Simulation summary

formula, system, method, remark, result
gaseous Ni(CO)(N2), name: carbonyl(dinitrogen)nickel, B2GP-PLYP-D3(BJ)//ωB97X-D3(BJ), not checked against measurements; the double hybrid and the other functionals disagree; spin-contaminated, vertical electron affinity (VEA) -1.84 eV; AEA -1.54 eV; anion vertical detachment energy -1.50 eV
gaseous Mn(CO)4, name: tetracarbonylmanganese, ωB97M-V//ωB97X-D3(BJ), not checked against measurements; a ground state's spin is unsure, vertical electron affinity (VEA) 1.45 eV
gaseous TaO, name: tantalum monoxide, PBE0-D3(BJ)//ωB97X-D3(BJ), "not checked against measurements; includes a large, rough spin-orbit shift", vertical electron affinity (VEA) 0.93 eV; AEA 0.95 eV; anion vertical detachment energy 1.04 eV
gaseous HfI(NMe2), name: (dimethylamido)iodohafnium, PBE0-D3(BJ)//ωB97X-D3(BJ), "not checked against measurements; probably a little low, as the bonds to iodine come out too short", vertical electron affinity (VEA) 0.60 eV; anion vertical detachment energy 0.90 eV
gaseous Ru(CO)(PH3), name: carbonyl(phosphine)ruthenium, B2GP-PLYP-D3(BJ)//ωB97X-D3(BJ), not checked against measurements; a ground state's spin is unsure; spin-contaminated, vertical electron affinity (VEA) 0.69 eV
gaseous [CuI]2, name: copper monoiodide dimer, r2SCAN-D4//ωB97X-D3(BJ), "not checked against measurements; probably a little low, as the bonds to iodine come out too short", vertical electron affinity (VEA) 0.88 eV; vertical detachment energy of the rearranged anion 2.43 eV
gaseous AlH(SiMe3), name: hydrido(trimethylsilyl)aluminium, CCSD(T)//ωB97X-D3(BJ), not checked against measurements; spin-contaminated, vertical electron affinity (VEA) 0.78 eV
gaseous TeI, name: tellurium monoiodide, ωB97M-V//ωB97X-D3(BJ), "not checked against measurements; probably a little low, as the bonds to iodine come out too short", vertical electron affinity (VEA) 2.23 eV; anion vertical detachment energy 2.35 eV
gaseous NiI2, name: nickel diiodide, B2GP-PLYP-D3(BJ)//ωB97X-D3(BJ), "not checked against measurements; not a one-electron transition, so may not be a spectrum's first strong band; probably a little low, as the bonds to iodine come out too short", vertical electron affinity (VEA) 3.84 eV; anion vertical detachment energy 3.88 eV
gaseous ICN, name: cyanogen iodide, r2SCAN-D4//ωB97X-D3(BJ), not checked against measurements, vertical electron affinity (VEA) 0.26 eV; AEA 1.73 eV; anion vertical detachment energy 3.39 eV
gaseous CHBr, name: bromomethylene, PBE0-D3(BJ)//ωB97X-D3(BJ), not checked against measurements; a ground state's spin is unsure, vertical electron affinity (VEA) 1.32 eV; AEA 1.59 eV
gaseous RuOCl2, name: dichlorooxoruthenium, B2GP-PLYP-D3(BJ)//ωB97X-D3(BJ), not checked against measurements; a ground state's spin is unsure, vertical electron affinity (VEA) 2.40 eV; AEA 2.77 eV
gaseous C6F12O, name: perfluoro(2-methyl-3-pentanone), PBE0-D3(BJ)//ωB97X-D3(BJ), not checked against measurements, vertical electron affinity (VEA) 1.08 eV; anion vertical detachment energy 2.48 eV
gaseous B2Br4, name: diboron tetrabromide, r2SCAN-D4//ωB97X-D3(BJ), not checked against measurements, vertical electron affinity (VEA) 0.84 eV; AEA 2.21 eV; anion vertical detachment energy 2.59 eV
gaseous MeCp, name: methylcyclopentadienyl radical, ωB97M-V//ωB97X-D3(BJ), not checked against measurements, vertical electron affinity (VEA) 1.40 eV; anion vertical detachment energy 1.82 eV
gaseous InFI2, name: fluorodiiodoindium, CCSD(T)//ωB97X-D3(BJ), "not checked against measurements; probably a little low, as the bonds to iodine come out too short", vertical electron affinity (VEA) 1.17 eV; anion vertical detachment energy 3.15 eV
gaseous TiBr4, name: titanium tetrabromide, ωB97M-V//ωB97X-D3(BJ), "not checked against measurements; unsure, as CCSD(T) disagrees", vertical electron affinity (VEA) 2.77 eV; AEA 3.28 eV; anion vertical detachment energy 3.65 eV
gaseous AlFBr2, name: dibromofluoroaluminium, B2GP-PLYP-D3(BJ)//ωB97X-D3(BJ), not checked against measurements, vertical electron affinity (VEA) 0.22 eV; AEA 1.34 eV; anion vertical detachment energy 2.56 eV
gaseous SiFI, name: fluoroiodosilylene, CCSD(T)//ωB97X-D3(BJ), not checked against measurements, vertical electron affinity (VEA) 0.89 eV; AEA 1.15 eV; anion vertical detachment energy 1.31 eV
gaseous RuBr, name: ruthenium monobromide, r2SCAN-D4//ωB97X-D3(BJ), "not checked against measurements; includes a large, rough spin-orbit shift; not a one-electron transition, so may not be a spectrum's first strong band", vertical electron affinity (VEA) 1.47 eV; anion vertical detachment energy 1.62 eV
gaseous GeBrI2, name: bromodiiodogermyl radical, PBE0-D3(BJ)//ωB97X-D3(BJ), "not checked against measurements; probably a little low, as the bonds to iodine come out too short", vertical electron affinity (VEA) 2.92 eV; anion vertical detachment energy 3.99 eV
gaseous AsOI2, name: diiodooxoarsenic, PBE0-D3(BJ)//ωB97X-D3(BJ), "not checked against measurements; probably a little low, as the bonds to iodine come out too short", vertical electron affinity (VEA) 3.44 eV; anion vertical detachment energy 4.11 eV
gaseous RuO, name: ruthenium monoxide, CCSD(T)//ωB97X-D3(BJ), not checked against measurements, vertical electron affinity (VEA) 1.43 eV; AEA 1.45 eV; anion vertical detachment energy 1.44 eV
gaseous MnI(CO)5, name: pentacarbonyliodomanganese, PBE0-D3(BJ)//ωB97X-D3(BJ), "not checked against measurements; the double hybrid and the other functionals disagree; probably a little low, as the bonds to iodine come out too short", vertical electron affinity (VEA) 0.72 eV